rhombohedral Sb (space group R-3m), Ga at a substitutional site (Ga_Sb), 1-in-32 replacement by PET-OMAD-S (machine-learned potential) -> substitution energy E_sub 0.23 eV
AlF3 (space group Cmcm), Cd substituting for Al (site 1 of 2), 1 in 6 by SevenNet-l3i5 (machine-learned potential) -> substitution energy E_sub 7.95 eV
In2GaAs3 (space group P3m1), P substituting for As (site 2 of 6), 1 in 18 by PBE (remark: doubtful: it includes the strain energy of another functional's geometry) -> substitution energy E_sub -0.11 eV
CdTe, Bi substituting for Te (Bi_Te), 1-in-16 replacement by r2SCAN (remark: doubtful: it includes the strain energy of another functional's geometry) -> substitution energy E_sub 2.11 eV
orthorhombic Si₄C₃Ge (space group Pmm2), Al substituting for Si (Al_Si) (next to 2 C), 1-in-16 replacement by PET-MAD-S 1.6 (machine-learned potential) -> substitution energy E_sub -0.92 eV
TaSe2 (space group P63/mmc), Bi substituting for Ta, 1 in 8 by LDA -> substitution energy E_sub 3.61 eV
monoclinic Nb₂W₂SSe₇ (space group Pm), As substituting for Se (As_Se) (site 7 of 7), 1-in-14 replacement by r2SCAN (remark: doubtful: it includes the strain energy of another functional's geometry) -> substitution energy E_sub 1.81 eV
trigonal TaVC (space group P3m1), O substituting for C (O_C), 1-in-9 replacement by r2SCAN (remark: doubtful: it includes the strain energy of another functional's geometry) -> substitution energy E_sub -1.99 eV
trigonal CoPdNiSi₆ (space group P3m1), Pt substituting for Ni (Pt_Ni), 1-in-4 replacement by PBEsol -> substitution energy E_sub -0.15 eV
tetragonal Hg₅In₂Te₈ (space group I-4m2), Tl substituting for Hg (Tl_Hg) (site 1 of 2), 1-in-10 replacement by r2SCAN (remark: doubtful: it includes the strain energy of another functional's geometry) -> substitution energy E_sub 0.33 eV
monoclinic Te₂S (space group C2), P substituting for Te (P_Te), 1-in-16 replacement by PBEsol -> substitution energy E_sub 0.43 eV
trigonal In₂Ga₂Se₃Te (space group P3m1), Sb substituting for Se (Sb_Se) (site 1 of 3), 1-in-12 replacement by LDA (remark: doubtful: it includes the strain energy of another functional's geometry) -> substitution energy E_sub 1.78 eV
rhombohedral In₂O₃, Si substituting for In (Si_In), 1-in-12 replacement by r2SCAN -> substitution energy E_sub -0.69 eV
ZrTiN2 (space group R-3m), Mo substituting for Ti, 1 in 7 by PBE -> substitution energy E_sub 2.76 eV
B20 CoGe (space group P2₁3), As substituting for Ge (As_Ge), 1-in-16 replacement by PBEsol -> substitution energy E_sub 0.34 eV
AuCu3Sn4 (space group P-3m1), Fe substituting for Cu (next to 1 Au, 1 Cu and 6 Sn), 1 in 12 by PBE (remark: doubtful: it includes the strain energy of another functional's geometry) -> substitution energy E_sub 0.71 eV
orthorhombic CdInAlO₄ (space group Imma), Ga substituting for Cd (Ga_Cd), 1-in-4 replacement by PW91 (remark: doubtful: it includes the strain energy of another functional's geometry) -> substitution energy E_sub -0.18 eV
trigonal ordered Sn₀.₃₇₅Si₀.₆₂₅ (space group P3m1), B substituting for Si (B_Si) (site 3 of 5), 1-in-20 replacement by PBEsol (remark: doubtful: it includes the strain energy of another functional's geometry) -> substitution energy E_sub 0.46 eV
monoclinic ordered Sn₀.₂₅Si₀.₇₅ (space group C2/m), Bi substituting for Sn (Bi_Sn), 1-in-8 replacement by PET-OMAD-S (machine-learned potential) -> substitution energy E_sub 0.74 eV
monoclinic Ag₉In₂Sn (space group P2/m), Cu substituting for Ag (Cu_Ag) (site 4 of 4), 1-in-18 replacement by PBE (remark: doubtful: it includes the strain energy of another functional's geometry) -> substitution energy E_sub 0.35 eV
triclinic ordered Sb₂S₀.₅Te₂.₅ (space group P1), Br substituting for Te (Br_Te) (site 3 of 5), 1-in-15 replacement by PET-OMAD-S+D3(BJ) (machine-learned potential) -> substitution energy E_sub -0.50 eV
monoclinic ordered Mg₀.₂Cd₀.₈O (space group C2/m), In substituting for Cd (In_Cd) (site 2 of 2), 1-in-12 replacement by PBE (remark: doubtful: it includes the strain energy of another functional's geometry) -> substitution energy E_sub -0.58 eV
monoclinic Ga₃Al₂P₃As₂ (space group Cm), Sn substituting for Al (Sn_Al) (next to 1 As and 3 P), 1-in-6 replacement by LAK (remark: doubtful: it includes the strain energy of another functional's geometry) -> substitution energy E_sub 2.63 eV
BiInS₃, Ge substituting for In (Ge_In) in a sheet, 1-in-7 replacement by PBEsol -> substitution energy E_sub 1.20 eV